DFT results

LaCoPoO6 (P312), +3% biaxial strain in the (0001) plane by PBEsol → lowest optical phonon at the zone centre (negative if imaginary) 102.2 cm⁻¹